DFT results

Crystal; Symmetry; Theory; Calculated Eg [eV]
silver tetracyanoaurate(III) (AgAu(CN)4); P2/c, No. 13; DFT-HSE06; 4.07